Computed values

We ran DFT (r2SCAN) on the recoil ejection of F from the surface of initially bare Si(100), with buckled dimers (p(2×2)), then modified (added HF: 5.1 per nm²) (kick along the outward normal to the F atom, which has 1 F-Si bond to the surface and is outermost, 1.18 nm² cell at 0 K) (remark: Bader's method divides the host's own bonds unreliably) and found that its average QTAIM charge of the Si atoms directly bonded to it before the impulse is 1.36 e.